DFT results

Task: estimate the ωB97M-V//ωB97X-D3(BJ) result for the gas-phase dissociation SiBr(NMe2)3⁻ → Si(NMe2)3⁻ + Br (remark: not checked against measurements; the ion is at best metastable; a dipole-bound anion wouldn't show in this basis).
Answer: dissociation energy at 0 K 2.57 eV

Task: estimate the r²SCAN+rVV10//rev-vdW-DF2 result for the reaction Al(MeCp)(CH3)* → Al(MeCp)* + CH3* on Al/Sc-terminated Al3Sc(111) (remark: the same calculation in rev-vdW-DF2 missed its lab check).
Answer: activation barrier from the adsorbed reactant 0.60 eV

Q: What does r²SCAN+rVV10 give for the reaction PH2* + H* → PH* + H2(g) (elimination from an adsorbed fragment; the group's H leaves with the other site's H) at two neighbouring rebonded atoms at a step's foot (Si-PH2 and Si-H) on otherwise H-covered Si(001)-(2×1) with SB steps (rebonded) (4.73 nm² cell) (remark: the path's product lies well above the lowest)?
A: The zero-point correction to the reaction energy (to the separated products) is -0.20 eV.

Task: estimate the rev-vdW-DF2 result for a vacancy of Mo in free-standing monolayer MoSSe (Janus 2H) (remark: such values missed their lab check).
Answer: transition level above valence band (-1/-2) 1.86 eV, transition level below conduction band (-1/-2) -0.25 eV and transition level relative to the vacuum level (-1/-2) -4.00 eV

Task: estimate the DFT-r2SCAN result for an H atom (neighbours Ga at 1.56 Å (which has 2 O); nearest O at 2.41 and 2.59 Å) at an O vacancy holding one H (charge 0; as H on metal; the missing O was bonded to 3 Ga; nearest metals Ga at 1.1 Å, Ga at 1.8 Å, Ga at 3.0 Å, Ga at 3.5 Å and Ga at 3.7 Å) in non-crystalline Ga2O3 (remark: not checked against measurements; a learned potential made the glass; this form is never the stable one in HSE06).
Answer: isotropic ¹H hyperfine coupling 319 MHz, principal ¹H hyperfine value (smallest in size) 316 MHz, principal ¹H hyperfine value (middle in size) 319 MHz and principal ¹H hyperfine value (largest in size) 321 MHz

Task: estimate the ωB97X-D3(BJ) result for gaseous SiPh⁺ (singlet, cation of: phenylsilicon).
Answer: Hirshfeld charge on the Si atom 0.68 e and Hirshfeld charge on the phenyl ligand 0.32 e

Q: What does LAK on r²SCAN geometries give for 3C-SiC (F-43m) with P on 3.12% of the C sites (1.5×10²¹ cm⁻³) (periodic array of neutral dopants, at the undoped r2SCAN lattice, no spin-orbit coupling) (remark: not checked against measurements)?
A: The number of free electrons per dopant is 1.

Task: estimate the DFT-PBEsol result for wurtzite Al0.67Sc0.33N with Y on 8.33% of the cation sites ((0001) film at 0% biaxial strain, one quasi-random Al28Sc16Y4N48 cell, single domain) (remark: the same calculation in r2SCAN+rVV10 missed its lab check).
Answer: piezoelectric constant d33,f of a clamped film (along its normal) 16.28 pm/V

Task: estimate the DFT-r2SCAN result for an O atom (bonded to 2 In and 1 Zn; to 2 In and 2 Zn without the defect; 2.90 Å from the defect) at interstitial H (charge +1; as a hydroxyl; nearest metals In at 2.7 Å, Zn at 2.8 Å, In at 2.8 Å, In at 3.1 Å and In at 3.1 Å) in non-crystalline InGaZnO4 formed by cooling at 270 kelvin per picosecond (remark: not checked against measurements; a learned potential made the glass; includes a lasting rearrangement of the glass; without the cell's charged background, about 0.2 eV higher per unit of positive charge; with the core hole its sign may differ).
Answer: initial-state O 1s binding-energy shift (relative to its element's mean in the defect-free film) -0.14 eV and initial-state O 1s binding-energy shift (relative to the same atom without the defect) -0.51 eV

Task: estimate the DD-PBE0 + transition-state theory with r²SCAN prefactors result for interstitial H in amorphous In-Zn oxide (In:Zn = 1:3) (153-atom sample no. 1) (remark: a learned potential made the glass; the activation energy is too high, to judge by measurements).
Answer: log10 of the defect's diffusivity in cm²/s (charge +1, at 100 °C) -16.7, log10 of the defect's diffusivity in cm²/s (charge +1, at 200 °C) -13.4, log10 of the defect's diffusivity in cm²/s (charge +1, at 300 °C) -11.3 and log10 of the defect's diffusivity in cm²/s (charge +1, at 400 °C) -9.9

Q: What does r²SCAN+SOC give for PdGa (P213) (r2SCAN structure)?
A: The product ρλ of resistivity and mean free path (constant mean free path) is 16.3 ×10⁻¹⁶ Ω m².

Q: What does RPBE give for the bcc V(110) / bcc Mo(110) junction (listed from the bottom up, strained by up to 2.8%, close-packed rows parallel) (remark: the same calculation in r2SCAN missed its lab check; an idealized interface)?
A: The work of adhesion (between the lower V and the upper Mo) is 5.29 J/m².

Q: What does harmonic transition-state theory on RPBE//rev-vdW-DF2 give for Ti(NH)Cl3* → Ti(HCl)NCl2* on N/Ti-terminated TiN(100)?
A: The log10 of the forward rate constant in s⁻¹ (200 °C) is -8.7, the log10 of the forward rate constant in s⁻¹ (300 °C) is -4.7 and the log10 of the forward rate constant in s⁻¹ (400 °C) is -1.9.

Q: What does optB88-vdW//rev-vdW-DF2 give for an adlayer of atomic Br on Si-terminated NbSi2(10-12) (1.53 nm² cell) (remark: not checked against measurements; the surface itself rearranges; may be far too high, as forms that rebuild the surface were set aside)?
A: The mean formation energy per adsorbate (10.4 per nm², against Br2(g)) is -1.35 eV.

Task: estimate the optB88-vdW//r²SCAN+rVV10 result for the reaction nPrCOOH → C4H7O2* + H* (by O-H scission, opening one of the surface's Si-N bonds; nPrCOOH = butanoic acid) on a-Si3N4 surface bearing 4.3 NH2 groups and 4.3 NH groups per nm² (1.16 nm² cell) (remark: not checked against measurements; its edge-sharing tetrahedra may be unusually reactive; one patch of a glass that a learned potential made; the slab has a lower form).
Answer: reaction energy (from the separated reactants to the adsorbed products) -1.25 eV

Q: What does RPBE//rev-vdW-DF2 give for Al(CH3)2Cl2* → Al(CH3)2Cl* + Cl* on Al/Co-terminated CoAl(110) (remark: this method puts whole depositions too far uphill; a bond is so stretched that an adsorbate may be little more than its pieces; a pose with a barely broken bond is lower)?
A: The reaction energy (each species adsorbed separately) is -0.02 eV.

Task: estimate the HSE06+D3(BJ)//r²SCAN+rVV10 result for a 6-atom Rh cluster on α-cristobalite SiO2(101) at 4.9 F nm⁻² (lowest form found, unreacted with the surface) (remark: the same calculation in r2SCAN+rVV10 missed its lab check; rests on an intact structure that is metastable against reacting with the surface).
Answer: energy to split into adsorbed clusters of 4 and 2 atoms 4.48 eV

Task: estimate the DD-RSH-CAM result for Sn_Ti in O6Pb2TiZr (R3m, rhombohedral).
Answer: transition level above valence band (+1/0) 0.15 eV and transition level below conduction band (+1/0) 4.24 eV

Task: estimate the r²SCAN + Boltzmann transport result for LaPt (Cmcm) (remark: this method missed its lab check).
Answer: phonon-limited resistivity at 373 K (along a) 24.9 μΩ cm, phonon-limited resistivity at 373 K (along b) 32.4 μΩ cm, phonon-limited resistivity at 373 K (along c) 17.8 μΩ cm and phonon-limited resistivity at 373 K (averaged over directions) 23.6 μΩ cm

Task: estimate the LAK on r²SCAN geometries result for a Zn atom (bonded to 4 O; to 5 O without the defect; 2.53 Å from the defect) at an O vacancy (charge 0; the missing O was bonded to 2 Ga and 2 Zn; nearest metals Ga at 1.5 Å, Ga at 1.7 Å, Zn at 2.5 Å, Zn at 2.6 Å and Ga at 3.3 Å) in a-GaZnO (Ga:Zn = 5:1) (remark: such values missed their lab check; a learned potential made the glass).
Answer: quadrupole coupling C_Q of ⁶⁷Zn 36.0 MHz

Q: What does transition-state theory with Eckart tunneling on ωB97M-V//ωB97X-D3(BJ) give for the addition reaction WO2Cl2 + SiH4 → WO(SiH3)(OH)Cl2 in the gas phase (remark: not checked against measurements; may be far slower at low pressure)?
A: The log10 of the reaction probability per collision (100 °C, high-pressure limit) is -26.6, the log10 of the reaction probability per collision (200 °C, high-pressure limit) is -21.9, the log10 of the reaction probability per collision (300 °C, high-pressure limit) is -18.8 and the log10 of the reaction probability per collision (400 °C, high-pressure limit) is -16.5.

Q: What does harmonic transition-state theory on rev-vdW-DF2 give for the reaction Mo(N(CH3)2)4(NH2)* → Mo(N(CH3)2)3(NH2)* + N(CH3)2* on Mo/N-terminated β-Mo2N(001) (remark: this method missed its lab check on barriers)?
A: The log10 of the forward rate constant in s⁻¹ (200 °C) is 11.0, the log10 of the forward rate constant in s⁻¹ (300 °C) is 11.3, the log10 of the forward rate constant in s⁻¹ (400 °C) is 11.5 and the log10 of the backward rate constant in s⁻¹ (300 °C, per site at unit coverages) is 1.2.

Q: What does r²SCAN+rVV10 give for one Rh atom on free-standing monolayer 1H-MoSe2 with one Mo vacancy (where it lands, in a periodic sheet of 80 atoms)?
A: The highest filled level relative to the vacuum (on the atom's side) is -5.05 eV and the lowest empty level relative to the vacuum (on the atom's side) is -4.58 eV.

Q: What does RPBE give for one W atom adsorbed on bare β-Mo2N-type tetragonal W2N(001) (remark: the same calculation in r2SCAN+rVV10 missed its lab check on metal adatoms; the adatom is metastable, as it's lower once it enters or rearranges the surface; the surface is metastable, as it has a lower form)?
A: The adsorption energy from the free atom (negative if bound) is -5.162 eV.

Q: What does CCSD(T)//ωB97X-D3(BJ) give for the gas-phase ion-pair formation e⁻ + GaMe(AsH3) → Ga(AsH3)⁺ + CH3⁻ + e⁻ (remark: not checked against measurements)?
A: The thermochemical threshold energy at 0 K is 7.96 eV.

Q: What does r²SCAN+rVV10 give for polar orthorhombic (Pca21) HfO2 ((101) film at -3% biaxial strain)?
A: The density is 10.925 g/cm³ and the effective polar phonon frequency is 328 cm-1.

Q: What does RPBE give for Ni_Si in CoSi2 (Fm-3m, cubic) (remark: not checked against measurements)?
A: The formation energy relative to that of Ni's most stable site (extreme Co-rich limit, where a native defect costs no energy) is 1.36 eV, the formation energy relative to that of Ni's most stable site (extreme Si-rich limit, where a native defect costs no energy) is 2.72 eV and the formation energy relative to that of Ni's most stable site (chemical potentials midway between their two extremes) is 2.04 eV.

Q: What does optB88-vdW on rev-vdW-DF2 geometries give for an ordered monolayer of the phosphonic acid C10H6F17O3P (R-PO(OH)2 → RPO3H* + ½ H2, R = 1H,1H,2H,2H-perfluorodecyl) on pristine Mo(110) (2.86 molecules per nm², 1 per cell) (remark: not checked against measurements)?
A: The reaction energy per molecule (from the uncoated surface and the gas, negative if favourable) is -3.93 eV.

Task: estimate the LAK on r²SCAN geometries result for an O atom (bonded to 2 In and 1 Ga; 3.42 Å from the defect) at interstitial H (charge +1; as a hydroxyl; nearest metals Zn at 2.4 Å, Zn at 2.6 Å, In at 2.7 Å, In at 2.9 Å and Zn at 3.0 Å) in a-In–Ga–Zn–O with cation ratio In:Ga:Zn = 5:1:6 (remark: such values missed their lab check; a learned potential made the glass).
Answer: quadrupole coupling C_Q of ¹⁷O 4.68 MHz

Q: What does HSE06 on r²SCAN+rVV10 geometries give for NaCl-type Al0.75Sc0.25N with Lu substituting 4.17% of the cations (stress-free, one quasi-random Al34Sc12Lu2N48 cell) (remark: not checked against measurements)?
A: The highest filled level relative to the wurtzite phase's (aligned at the anions) is 1.25 eV and the lowest empty level relative to the wurtzite phase's (aligned at the anions) is -0.90 eV.

Task: estimate the r²SCAN+rVV10 result for initially bare wurtzite ZnO(10-10), after adsorbing 4.5 HCl per nm² (1.34 nm² cell) (remark: from a provisional projection).
Answer: mean ICOHP of the intact back bonds to O before the modification (surface Zn bonded to 1 Cl of the added atoms) -2.41 eV and mean ICOHP of the intact back bonds to O after the modification (surface Zn bonded to 1 Cl of the added atoms) -1.88 eV

Task: estimate the ωB97M-V//ωB97X-D3(BJ) result for the gas-phase reaction C6H5NH2 + SiH(NH2)3 → H2 + Si(NH2)3(NHC6H5) (second reactant: a molecular model of a hydride on nitride; surface modeled: silicon nitride) (remark: not checked against measurements).
Answer: reaction enthalpy at 298 K -67.9 kJ/mol, Gibbs energy of reaction at 100 °C and 1 bar -45.0 kJ/mol, Gibbs energy of reaction at 200 °C and 1 bar -38.6 kJ/mol, Gibbs energy of reaction at 300 °C and 1 bar -32.3 kJ/mol and Gibbs energy of reaction at 400 °C and 1 bar -26.2 kJ/mol